crystal  case  theory  remark  result
pristine Si(100) with tilted dimers in a p(2×2) arrangement  BCl3 adsorbed, simulation cell cross-section 1.18 nm²  r2SCAN+rVV10  -  difference in cell dipole moment, after minus before adsorption (positive if its positive end points outward) -0.59 e Å; ZPE correction to E$_{ads}$ 0.00 eV; adsorption entropy from harmonic vibrational frequencies at 250 °C and 1 bar -158 J/(mol K)
W (110), bare  H2O adsorbed on a full inhibitor layer of (dimethylamino)trimethylsilane (bound by SiMe3(NMe2) → SiC5H14N* + ½ H2; 2.0 per nm²), simulation cell cross-section 1.48 nm²  r2SCAN+rVV10  -  difference in cell dipole moment, after minus before adsorption (positive if its positive end points outward) -0.08 e Å; Δφ on adsorption 0.10 eV; ZPE correction to E$_{ads}$ 0.07 eV; adsorption entropy from harmonic vibrational frequencies at 250 °C and 1 bar -130 J/(mol K)
amorphous SiO2 with 4.1 OH per nm²  benzaldehyde adsorbed, 1.45 nm² cell  r2SCAN+rVV10  one patch of a glass that a learned potential made; the slab has a lower form  difference in cell dipole moment, after minus before adsorption (positive if its positive end points outward) -0.08 e Å; ZPE correction to E$_{ads}$ 0.08 eV; adsorption entropy from harmonic vibrational frequencies at 250 °C and 1 bar -199 J/(mol K)
a-Al$_2$O$_3$ (7.2 OH/nm²)  2,2,6,6-tetramethyl-3,5-heptanedione (enol) adsorbed, simulation cell cross-section 2.22 nm²  r2SCAN+rVV10  one patch of a glass that a learned potential made; the slab has a lower form  difference in cell dipole moment, after minus before adsorption (positive if its positive end points outward) 0.74 e Å; ZPE correction to E$_{ads}$ 0.06 eV; adsorption entropy from harmonic vibrational frequencies at 250 °C and 1 bar -207 J/(mol K)
Cu (111), bare  H2O adsorbed on a full inhibitor layer of methanesulfonic acid (bound by MeSO3H → CH3SO3* + ½ H2; 5.4 per nm²), simulation cell cross-section 1.48 nm²  r2SCAN+rVV10  includes a rearrangement of the surface  difference in cell dipole moment, after minus before adsorption (positive if its positive end points outward) 0.12 e Å; Δφ on adsorption -0.15 eV; ZPE correction to E$_{ads}$ 0.13 eV; adsorption entropy from harmonic vibrational frequencies at 250 °C and 1 bar -160 J/(mol K)
Ru (0001), bare  octylphosphonic acid adsorbed, simulation cell cross-section 1.57 nm²  r2SCAN+rVV10  crowded by its periodic images  difference in cell dipole moment, after minus before adsorption (positive if its positive end points outward) 0.88 e Å; Δφ on adsorption -1.02 eV; ZPE correction to E$_{ads}$ -0.09 eV; adsorption entropy from harmonic vibrational frequencies at 250 °C and 1 bar -236 J/(mol K)
amorphous HfO2 with 6.7 OH per nm²  H2O adsorbed on a full inhibitor layer of butylamine (bound by BuNH2 + OH* → C4H10N* + H2O; 4.2 per nm²), 1.19 nm² cell  r2SCAN+rVV10  one patch of a glass that a learned potential made  difference in cell dipole moment, after minus before adsorption (positive if its positive end points outward) -0.06 e Å; ZPE correction to E$_{ads}$ 0.09 eV; adsorption entropy from harmonic vibrational frequencies at 250 °C and 1 bar -162 J/(mol K)
bare Co(0001)  bis(ethylcyclopentadienyl)ruthenium adsorbed, 0.84 nm² cell  r2SCAN+rVV10  a lower, reacted state exists; crowded by its periodic images  difference in cell dipole moment, after minus before adsorption (positive if its positive end points outward) 0.79 e Å; Δφ on adsorption -1.69 eV; ZPE correction to E$_{ads}$ -0.08 eV; adsorption entropy from harmonic vibrational frequencies at 250 °C and 1 bar -184 J/(mol K)
Ge(100)-(2×1), with one H on each dimer atom  Ge2H6 adsorbed, 1.28 nm² cell  r2SCAN+rVV10  -  difference in cell dipole moment, after minus before adsorption (positive if its positive end points outward) 0.00 e Å; ZPE correction to E$_{ads}$ 0.02 eV; adsorption entropy from harmonic vibrational frequencies at 250 °C and 1 bar -148 J/(mol K)
bare TiN(100)  H2O adsorbed on a full inhibitor layer of 3-hexyne (bound by hexyne → C6H9* + ½ H2; 2.8 per nm²), 1.78 nm² cell  r2SCAN+rVV10  -  difference in cell dipole moment, after minus before adsorption (positive if its positive end points outward) 0.11 e Å; Δφ on adsorption -0.11 eV; ZPE correction to E$_{ads}$ 0.11 eV; adsorption entropy from harmonic vibrational frequencies at 250 °C and 1 bar -155 J/(mol K)
non-crystalline Si$_3$N$_4$ with 4.3 surface NH$_2$ and 4.3 surface NH per square nanometer  C6H6 adsorbed, simulation cell cross-section 1.16 nm²  r2SCAN+rVV10  one patch of a glass that a learned potential made; the slab has a lower form  difference in cell dipole moment, after minus before adsorption (positive if its positive end points outward) -0.04 e Å; ZPE correction to E$_{ads}$ 0.02 eV; adsorption entropy from harmonic vibrational frequencies at 250 °C and 1 bar -130 J/(mol K)
Mo (110), bare  H2 adsorbed on a full inhibitor layer of pyrrole (bound by pyrrole → C4H4N* + ½ H2; 4.6 per nm²), simulation cell cross-section 1.54 nm²  r2SCAN+rVV10  -  difference in cell dipole moment, after minus before adsorption (positive if its positive end points outward) -0.01 e Å; Δφ on adsorption 0.02 eV; ZPE correction to E$_{ads}$ 0.05 eV; adsorption entropy from harmonic vibrational frequencies at 250 °C and 1 bar -73 J/(mol K)
AlN(0001) surface terminated by NH$_2$ on three quarters of the top Al and by NH$_3$ on the remaining quarter  ethanol adsorbed, simulation cell cross-section 1.00 nm²  r2SCAN+rVV10  the polar slab has an unscreened field  difference in cell dipole moment, after minus before adsorption (positive if its positive end points outward) -0.15 e Å; ZPE correction to E$_{ads}$ 0.04 eV; adsorption entropy from harmonic vibrational frequencies at 250 °C and 1 bar -151 J/(mol K)
amorphous MoO$_3$ with an OH density of 4.1 nm⁻², as a model of native Mo oxide  tris(acetylacetonato)ruthenium adsorbed, simulation cell cross-section 1.46 nm²  r2SCAN+rVV10  an electron probably moves on adsorption; one patch of a glass that a learned potential made; the adsorbed molecule is an ion  difference in cell dipole moment, after minus before adsorption (positive if its positive end points outward) 1.65 e Å; ZPE correction to E$_{ads}$ 0.03 eV; adsorption entropy from harmonic vibrational frequencies at 250 °C and 1 bar -229 J/(mol K)
Ir (111), bare  MoCl5 adsorbed, simulation cell cross-section 1.02 nm²  r2SCAN+rVV10  -  difference in cell dipole moment, after minus before adsorption (positive if its positive end points outward) -0.18 e Å; Δφ on adsorption 0.30 eV; ZPE correction to E$_{ads}$ 0.03 eV; adsorption entropy from harmonic vibrational frequencies at 250 °C and 1 bar -212 J/(mol K)
amorphous Si2N2O with 1.7 NH2, 3.4 OH and 3.4 NH per nm²  Ge2H6 adsorbed, 1.18 nm² cell  r2SCAN+rVV10  one patch of a glass that a learned potential made; the slab has a lower form  difference in cell dipole moment, after minus before adsorption (positive if its positive end points outward) -0.06 e Å; ZPE correction to E$_{ads}$ 0.03 eV; adsorption entropy from harmonic vibrational frequencies at 250 °C and 1 bar -150 J/(mol K)